First-principles data

P adatom on a freestanding 2H-MoSe2 monolayer
functional: DFT-HSE06
remark: the same atoms are lower as another defect; such sites, shapes and spins missed their lab check
height of the P atom above the sheet's outer atomic plane (charge 0): 2.13 Å
Bader charge of the P atom (charge 0): 0.05 e
net spin moment (charge -1): 0.0 μB
distance from the P atom to its nearest neighbour, Se (charge -1): 2.09 Å
height of the P atom above the sheet's outer atomic plane (charge -1): 2.10 Å
Bader charge of the P atom (charge -1): -0.06 e